Computed values

Li₂Al₂SiS₆ (Cc) by DFT (PBEsol) -> shear modulus (VRH average) 20.27 GPa, Young's modulus (Voigt–Reuss–Hill average) 50.72 GPa, Poisson's ratio (Hill) 0.251, longitudinal sound velocity vl (polycrystalline) 5.306 km s⁻¹, S-wave velocity of the polycrystalline material 3.059 km s⁻¹
CaTaNO₂ (Imma) by SevenNet-0 (machine-learned potential) -> shear modulus (VRH average) 95.98 GPa, Young's modulus (Voigt–Reuss–Hill average) 243.5 GPa, Poisson's ratio (Hill) 0.268, longitudinal sound velocity vl (polycrystalline) 6.688 km s⁻¹, S-wave velocity of the polycrystalline material 3.763 km s⁻¹, θD from elastic constants 529.0 K
MnZn₂ (Pmn2₁) by SevenNet-l3i5 (machine-learned potential) -> shear modulus (VRH average) 26.74 GPa, Young's modulus (Voigt–Reuss–Hill average) 73.19 GPa, Poisson's ratio (Hill) 0.369, longitudinal sound velocity vl (polycrystalline) 4.201 km s⁻¹, S-wave velocity of the polycrystalline material 1.915 km s⁻¹, θD from elastic constants 266.0 K
Ga₄PAsSb₂ (Amm2) by SevenNet-0 (machine-learned potential) -> shear modulus (VRH average) 18.32 GPa, Young's modulus (Voigt–Reuss–Hill average) 48.73 GPa, Poisson's ratio (Hill) 0.330, HV (empirical estimate) 2.766 GPa, longitudinal sound velocity vl (polycrystalline) 3.779 km s⁻¹, S-wave velocity of the polycrystalline material 1.903 km s⁻¹
Sr₅Bi₂OTe (P4/mmm), on the lattice of Sr5Bi2OSe by r2SCAN meta-GGA -> shear modulus (VRH average) 26.90 GPa, Young's modulus (Voigt–Reuss–Hill average) 67.50 GPa, elastic tensor component C11 89.80 GPa, elastic tensor component C12 24.67 GPa, elastic tensor component C13 22.88 GPa
hemusite (Cu₆SnMoS₈) by MACE-MPA-0 (machine-learned potential) -> shear modulus (VRH average) 20.24 GPa, Young's modulus (Voigt–Reuss–Hill average) 54.09 GPa, elastic tensor component C11 72.54 GPa, elastic tensor component C12 46.14 GPa, elastic tensor component C44 26.96 GPa, Poisson's ratio (Hill) 0.336
RuAl₂B₂ (P4/mbm) by SevenNet-0 (machine-learned potential) -> shear modulus (VRH average) 90.08 GPa, Young's modulus (Voigt–Reuss–Hill average) 237.8 GPa, elastic tensor component C11 373.6 GPa, elastic tensor component C12 199.6 GPa, elastic tensor component C13 139.9 GPa, elastic tensor component C33 301.8 GPa
HfMnRhCo (F-43m) by PET-OMat-S (machine-learned potential) -> shear modulus (VRH average) 65.04 GPa, Young's modulus (Voigt–Reuss–Hill average) 170.3 GPa, elastic tensor component C11 208.5 GPa, elastic tensor component C12 119.4 GPa, elastic tensor component C44 83.85 GPa, Poisson's ratio (Hill) 0.310
NbTaW₄CN₅ (Pm) by MACE-MPA-0 (machine-learned potential) -> shear modulus (VRH average) 147.1 GPa, Young's modulus (Voigt–Reuss–Hill average) 390.2 GPa, Poisson's ratio (Hill) 0.327, longitudinal sound velocity vl (polycrystalline) 6.237 km s⁻¹, S-wave velocity of the polycrystalline material 3.165 km s⁻¹, θD from elastic constants 485.6 K
Na₂PtS₂ (Immm) by PET-OMAD-S+D3(BJ) (machine-learned potential) -> shear modulus (VRH average) 18.66 GPa, Young's modulus (Voigt–Reuss–Hill average) 49.84 GPa, Poisson's ratio (Hill) 0.335, longitudinal sound velocity vl (polycrystalline) 3.702 km s⁻¹, S-wave velocity of the polycrystalline material 1.843 km s⁻¹, θD from elastic constants 233.0 K
AlGa3N4 (Pmm2) by r2SCAN meta-GGA -> shear modulus (VRH average) 115.7 GPa, Young's modulus (Voigt–Reuss–Hill average) 290.8 GPa, Poisson's ratio (Hill) 0.257, HV (empirical estimate) 17.47 GPa, longitudinal sound velocity vl (polycrystalline) 8.070 km s⁻¹
CoPt₃ (Pmmn) by EAM (force field) -> shear modulus (VRH average) 62.24 GPa, Young's modulus (Voigt–Reuss–Hill average) 172.4 GPa, Poisson's ratio (Hill) 0.385, longitudinal sound velocity vl (polycrystalline) 4.176 km s⁻¹, S-wave velocity of the polycrystalline material 1.807 km s⁻¹, θD from elastic constants 252.0 K
CdFe3N4 (Pc) by MACE-MPA-0 (machine-learned potential) -> shear modulus (VRH average) 32.69 GPa, Young's modulus (Voigt–Reuss–Hill average) 87.55 GPa, Poisson's ratio (Hill) 0.339, longitudinal sound velocity vl (polycrystalline) 4.625 km s⁻¹, S-wave velocity of the polycrystalline material 2.281 km s⁻¹, θD from elastic constants 341.8 K
K₂TlInSb₂ (Cm) by r2SCAN meta-GGA -> shear modulus (VRH average) 7.85 GPa, Young's modulus (Voigt–Reuss–Hill average) 20.78 GPa, Poisson's ratio (Hill) 0.324, longitudinal sound velocity vl (polycrystalline) 2.520 km s⁻¹, S-wave velocity of the polycrystalline material 1.285 km s⁻¹
BaBe₂CdB₂O₆F₂ (P-3) by PET-OMat-S (machine-learned potential) -> shear modulus (VRH average) 50.29 GPa, Young's modulus (Voigt–Reuss–Hill average) 125.4 GPa, elastic tensor component C11 246.5 GPa, elastic tensor component C12 77.86 GPa, elastic tensor component C13 41.51 GPa, elastic tensor component C33 72.97 GPa
Ge₇SSe₅Te (R3m) by PET-OMAD-S (machine-learned potential) -> shear modulus (VRH average) 25.34 GPa, Young's modulus (Voigt–Reuss–Hill average) 63.51 GPa, elastic tensor component C11 97.37 GPa, elastic tensor component C12 28.13 GPa, elastic tensor component C13 31.73 GPa, elastic tensor component C33 41.36 GPa
InAu2SnBi (C2/m) by MACE-MPA-0 (machine-learned potential) -> shear modulus (VRH average) 8.97 GPa, Young's modulus (Voigt–Reuss–Hill average) 25.42 GPa, Poisson's ratio (Hill) 0.417, longitudinal sound velocity vl (polycrystalline) 2.436 km s⁻¹, S-wave velocity of the polycrystalline material 0.918 km s⁻¹, θD from elastic constants 104.6 K
PtAgO2 (P2/m) by SevenNet-0 (machine-learned potential) -> shear modulus (VRH average) 21.39 GPa, Young's modulus (Voigt–Reuss–Hill average) 60.13 GPa, Poisson's ratio (Hill) 0.405, longitudinal sound velocity vl (polycrystalline) 3.719 km s⁻¹, S-wave velocity of the polycrystalline material 1.483 km s⁻¹, θD from elastic constants 206.1 K
ZrTaPd₈ (Cmmm) by MACE-MPA-0 (machine-learned potential) -> shear modulus (VRH average) 48.26 GPa, Young's modulus (Voigt–Reuss–Hill average) 131.3 GPa, Poisson's ratio (Hill) 0.360, longitudinal sound velocity vl (polycrystalline) 4.386 km s⁻¹, S-wave velocity of the polycrystalline material 2.050 km s⁻¹, θD from elastic constants 271.3 K
Ag8Zr (I4/mmm) by EAM (force field) -> shear modulus (VRH average) 25.91 GPa, Young's modulus (Voigt–Reuss–Hill average) 71.16 GPa, elastic tensor component C11 140.6 GPa, elastic tensor component C12 50.33 GPa, elastic tensor component C13 87.41 GPa, elastic tensor component C33 109.6 GPa
SrCaNi2O4 (I4/mmm) by PET-OMat-S (machine-learned potential) -> shear modulus (VRH average) 66.26 GPa, Young's modulus (Voigt–Reuss–Hill average) 162.6 GPa, elastic tensor component C11 271.2 GPa, elastic tensor component C12 31.17 GPa, elastic tensor component C13 23.98 GPa, elastic tensor component C33 201.5 GPa
Ni5Al2In (Cmmm) by PET-OMat-S (machine-learned potential) -> shear modulus (VRH average) 67.53 GPa, Young's modulus (Voigt–Reuss–Hill average) 176.9 GPa, Poisson's ratio (Hill) 0.310, longitudinal sound velocity vl (polycrystalline) 5.665 km s⁻¹, S-wave velocity of the polycrystalline material 2.975 km s⁻¹, θD from elastic constants 426.0 K
CaBeNH (P3m1) by SevenNet-0 (machine-learned potential) -> shear modulus (VRH average) 36.15 GPa, Young's modulus (Voigt–Reuss–Hill average) 94.10 GPa, elastic tensor component C11 134.1 GPa, elastic tensor component C12 70.35 GPa, elastic tensor component C13 42.34 GPa, elastic tensor component C33 134.7 GPa
Ta₅Mn₄Rh (P4/mmm) by MACE-MPA-0 (machine-learned potential) -> shear modulus (VRH average) 82.98 GPa, Young's modulus (Voigt–Reuss–Hill average) 222.4 GPa, elastic tensor component C11 378.5 GPa, elastic tensor component C12 160.1 GPa, elastic tensor component C13 194.4 GPa, elastic tensor component C33 261.0 GPa
WFeIr2 (P4/mmm), on the lattice of NbFeIr2 by HSE06 hybrid DFT (remark: doubtful) -> shear modulus (VRH average) 139.5 GPa, Young's modulus (Voigt–Reuss–Hill average) 354.1 GPa, elastic tensor component C11 366.0 GPa, elastic tensor component C12 166.0 GPa, elastic tensor component C13 202.0 GPa, elastic tensor component C33 459.4 GPa
SrMoTeO₆ (P312), on the lattice of SrMnTeO6 by DFT (PBEsol) -> shear modulus (VRH average) 29.67 GPa, Young's modulus (Voigt–Reuss–Hill average) 83.24 GPa, elastic tensor component C11 246.7 GPa, elastic tensor component C12 193.8 GPa, elastic tensor component C13 95.09 GPa
MgLi2SnSe4 (I-4) by PET-MAD-S 1.6 (machine-learned potential) -> shear modulus (VRH average) 14.87 GPa, Young's modulus (Voigt–Reuss–Hill average) 38.68 GPa, elastic tensor component C11 43.27 GPa, elastic tensor component C12 23.91 GPa, elastic tensor component C13 27.97 GPa, elastic tensor component C33 45.88 GPa
InVO4 (Cmcm) by PET-OMat-S (machine-learned potential) -> shear modulus (VRH average) 39.51 GPa, Young's modulus (Voigt–Reuss–Hill average) 101.0 GPa, Poisson's ratio (Hill) 0.278, longitudinal sound velocity vl (polycrystalline) 5.391 km s⁻¹, S-wave velocity of the polycrystalline material 2.988 km s⁻¹, θD from elastic constants 407.6 K
NbVRh₆ (P-6m2) by MACE-MPA-0 (machine-learned potential) -> shear modulus (VRH average) 108.9 GPa, Young's modulus (Voigt–Reuss–Hill average) 286.0 GPa, elastic tensor component C11 440.4 GPa, elastic tensor component C12 170.8 GPa, elastic tensor component C13 164.0 GPa, elastic tensor component C33 416.3 GPa
Mg₂ZrAu₂Ga₂ (R-3m) by PET-MAD-S 1.6 (machine-learned potential) -> shear modulus (VRH average) 47.97 GPa, Young's modulus (Voigt–Reuss–Hill average) 123.6 GPa, elastic tensor component C11 181.8 GPa, elastic tensor component C12 85.97 GPa, elastic tensor component C13 62.57 GPa, elastic tensor component C33 118.2 GPa
MoIr₇ (P-6m2), on the lattice of MoCo7 by PET-OMat-S (machine-learned potential) -> shear modulus (VRH average) 441.9 GPa, Young's modulus (Voigt–Reuss–Hill average) 1168 GPa, elastic tensor component C11 1744 GPa, elastic tensor component C12 811.9 GPa, elastic tensor component C13 693.6 GPa, elastic tensor component C33 1929 GPa
Al2PAs (R-3m), on the lattice of Ga2PAs by PET-OMat-S+D3(BJ) (machine-learned potential) -> shear modulus (VRH average) 37.59 GPa, Young's modulus (Voigt–Reuss–Hill average) 96.93 GPa, elastic tensor component C11 133.8 GPa, elastic tensor component C12 53.46 GPa, elastic tensor component C13 39.93 GPa, elastic tensor component C33 156.0 GPa